{"compound": "La2Rh2Al", "space_group": "Immm", "method": "r2SCAN", "heat of formation [eV per atom]": -0.82}
{"compound": "Li4CuTaO6", "space_group": "C2, #5", "method": "r2SCAN", "heat of formation [eV per atom]": -2.20}
{"compound": "La2ZrTe5", "space_group": "Pnma, #62", "method": "r2SCAN+rVV10", "heat of formation [eV per atom]": -1.58}
{"compound": "TiPdAg", "space_group": "P4/nmm, #129", "method": "r2SCAN", "heat of formation [eV per atom]": -0.35}
{"compound": "AgSn4Se6", "space_group": "Cm, #8", "method": "r2SCAN+rVV10", "heat of formation [eV per atom]": -0.32}
{"compound": "SrCaN", "space_group": "P3m1, #156", "method": "r2SCAN+rVV10", "heat of formation [eV per atom]": -0.81}
{"compound": "Pb5Bi2Se2S6", "space_group": "P-3m1, #164", "method": "r2SCAN+rVV10", "heat of formation [eV per atom]": -0.59}
{"compound": "TiNb2Au", "space_group": "P4mm, #99", "method": "r2SCAN", "heat of formation [eV per atom]": -0.18}
{"compound": "ZrFe3", "space_group": "R-3m, #166", "method": "r2SCAN", "heat of formation [eV per atom]": -0.14}
{"compound": "SrAgSn", "space_group": "P-6m2, #187", "method": "r2SCAN", "heat of formation [eV per atom]": -0.56}
{"compound": "KSrPuCl6", "space_group": "P-31c, #163", "method": "r2SCAN+U", "heat of formation [eV per atom]": -2.52}
{"compound": "C22H24O8", "space_group": "P-1, #2", "method": "r2SCAN+rVV10", "heat of formation [eV per atom]": -0.30}
{"compound": "ScMnPd14", "space_group": "P4/mmm", "method": "r2SCAN", "heat of formation [eV per atom]": -0.32}
{"compound": "CsK2I3", "space_group": "Immm, #71", "method": "r2SCAN+rVV10", "heat of formation [eV per atom]": -1.70}
{"compound": "Ba2Ni5Ge4", "space_group": "C2/m", "method": "r2SCAN", "heat of formation [eV per atom]": -0.47}
{"compound": "KScTe2O8", "space_group": "C2/c, #15", "method": "r2SCAN", "heat of formation [eV per atom]": -1.81}
{"compound": "HfCo6Zn5", "space_group": "Cmmm, #65", "method": "r2SCAN", "heat of formation [eV per atom]": 0.00}
{"compound": "LiAmW2O8", "space_group": "P2/c, #13", "method": "r2SCAN", "heat of formation [eV per atom]": -2.60}
{"compound": "RbSrHgBr5", "space_group": "C2/c, #15", "method": "r2SCAN+rVV10", "heat of formation [eV per atom]": -1.57}
{"compound": "ordered Cs0.5K0.5TlI2", "space_group": "P2/m, #10", "method": "r2SCAN+rVV10", "heat of formation [eV per atom]": -1.20}
{"compound": "Na2LiInI6", "space_group": "R3, #146", "method": "r2SCAN+rVV10", "heat of formation [eV per atom]": -1.09}
{"compound": "C13H17NO3", "space_group": "P-1", "method": "r2SCAN+rVV10", "heat of formation [eV per atom]": -0.24}
{"compound": "HfRuRhZn", "space_group": "Pmmm, #47", "method": "r2SCAN", "heat of formation [eV per atom]": -0.65}
{"compound": "Sr2Pd3PtGa4", "space_group": "P-4m2", "method": "r2SCAN", "heat of formation [eV per atom]": -0.79}
{"compound": "Tl3Al7S12", "space_group": "P2_1, #4", "method": "r2SCAN", "heat of formation [eV per atom]": -1.16}
{"compound": "ordered Rb2PtAs0.5P0.5", "space_group": "Amm2, #38", "method": "r2SCAN+rVV10", "heat of formation [eV per atom]": -0.53}
{"compound": "AgNi(SO4)2", "space_group": "P-1", "method": "r2SCAN+U", "heat of formation [eV per atom]": -1.27}
{"compound": "Fe4BiSb12", "space_group": "Im-3", "method": "r2SCAN", "heat of formation [eV per atom]": 0.10}
{"compound": "C15H18O4S", "space_group": "P-1, #2", "method": "r2SCAN+rVV10", "heat of formation [eV per atom]": -0.24}
{"compound": "Ac2Au3Al4Ge", "space_group": "P-4m2, #115", "method": "r2SCAN", "heat of formation [eV per atom]": -0.75}
{"compound": "NiCr3S6", "space_group": "R-3", "method": "r2SCAN", "heat of formation [eV per atom]": -0.85}
{"compound": "C10H10BCl3CuF4N2S2", "space_group": "P-1, #2", "method": "r2SCAN+rVV10", "heat of formation [eV per atom]": -0.63}